Computed values

DFT-r2SCAN run on copper iridium oxide (Cu2IrO4) (No. 91) finished: largest site-resolved magnetic moment = 0.79 Bohr magnetons, μ_0M = 0.46 T, Fermi-level spin polarization magnitude = 97 %, energetic preference for ferromagnetism over the lowest-lying alternative ordering = 12 meV per magnetic atom
DFT-r2SCAN run on La2Fe2GaGe2Si (No. 1) finished: largest site-resolved magnetic moment = 2.76 Bohr magnetons, μ_0M = 0.39 T, Fermi-level spin polarization magnitude = 15 %, energetic preference for ferromagnetism over the lowest-lying alternative ordering = 5 meV per magnetic atom
DFT-r2SCAN run on InRuO3 (Pnma) finished: largest site-resolved magnetic moment = 0.62 Bohr magnetons, μ_0M = 0.21 T, Fermi-level spin polarization magnitude = 100 %, energetic preference for ferromagnetism over the lowest-lying alternative ordering = 19 meV per magnetic atom
r²SCAN+U run on nickel zirconium oxide (NiZr2O5) (No. 2) finished: largest site-resolved magnetic moment = 1.66 Bohr magnetons, μ_0M = 0.00 T, energetic preference for ferromagnetism over the lowest-lying alternative ordering = -61 meV per magnetic atom
r²SCAN+U run on copper oxide (Cu5O4) (No. 12) finished: largest site-resolved magnetic moment = 0.63 Bohr magnetons, μ_0M = 0.00 T, energetic preference for ferromagnetism over the lowest-lying alternative ordering = -48 meV per magnetic atom
r²SCAN+U run on Fe4O5 (Cmcm) finished: largest site-resolved magnetic moment = 3.96 Bohr magnetons, μ_0M = 0.00 T, energetic preference for ferromagnetism over the lowest-lying alternative ordering = -86 meV per magnetic atom
r²SCAN+U run on silver copper fluoride (AgCuF3) (No. 2) finished: largest site-resolved magnetic moment = 0.79 Bohr magnetons, μ_0M = 0.00 T, energetic preference for ferromagnetism over the lowest-lying alternative ordering = -17 meV per magnetic atom
r²SCAN+rVV10 run on molybdenum manganese antimonide (MoMnSb2) (No. 58) finished: largest site-resolved magnetic moment = 3.87 Bohr magnetons, μ_0M = 0.00 T, Fermi-level spin polarization magnitude = 0.00 %, energetic preference for ferromagnetism over the lowest-lying alternative ordering = -203 meV per magnetic atom
DFT-r2SCAN run on calcium manganese germanide (CaMn3Ge) (No. 5) finished: largest site-resolved magnetic moment = 3.95 Bohr magnetons, μ_0M = 0.00 T, Fermi-level spin polarization magnitude = 0.00 %, energetic preference for ferromagnetism over the lowest-lying alternative ordering = -149 meV per magnetic atom
DFT-r2SCAN run on Cu10ZnAl7Ti2Se20 (No. 82) (remark: the magnetic order is undecided) finished: largest site-resolved magnetic moment = 0.49 Bohr magnetons, μ_0M = 0.01 T, Fermi-level spin polarization magnitude = 100 %, energetic preference for ferromagnetism over the lowest-lying alternative ordering = 0.0 meV per magnetic atom
DFT-r2SCAN run on Sc-Fe-Co compound Sc2Fe3Co (No. 166) finished: largest site-resolved magnetic moment = 2.62 Bohr magnetons, μ_0M = 0.91 T, Fermi-level spin polarization magnitude = 19 %, energetic preference for ferromagnetism over the lowest-lying alternative ordering = 202 meV per magnetic atom
DFT-r2SCAN run on Cr3CAs (No. 63) finished: largest site-resolved magnetic moment = 2.53 Bohr magnetons, μ_0M = 0.55 T, Fermi-level spin polarization magnitude = 79 %, energetic preference for ferromagnetism over the lowest-lying alternative ordering = -149 meV per magnetic atom
DFT-r2SCAN run on Eu2Y2Se5 (Pbam) (remark: the magnetic order is undecided) finished: largest site-resolved magnetic moment = 6.86 Bohr magnetons, μ_0M = 0.64 T, Fermi-level spin polarization magnitude = 84 %, energetic preference for ferromagnetism over the lowest-lying alternative ordering = 0.0 meV per magnetic atom
DFT-HSE06 run on nickel chromium oxide (NiCr3O6) (No. 146) finished: largest site-resolved magnetic moment = 2.42 Bohr magnetons, μ_0M = 0.00 T, energetic preference for ferromagnetism over the lowest-lying alternative ordering = -26 meV per magnetic atom
r²SCAN+U run on strontium chromium fluoride (Sr3CrF8) (No. 47) finished: largest site-resolved magnetic moment = 3.35 Bohr magnetons, μ_0M = 0.00 T, energetic preference for ferromagnetism over the lowest-lying alternative ordering = -2 meV per magnetic atom
DFT-r2SCAN run on Fe2AsSe3 (Pm) finished: largest site-resolved magnetic moment = 1.13 Bohr magnetons, μ_0M = 0.00 T, Fermi-level spin polarization magnitude = 0.00 %, energetic preference for ferromagnetism over the lowest-lying alternative ordering = -6 meV per magnetic atom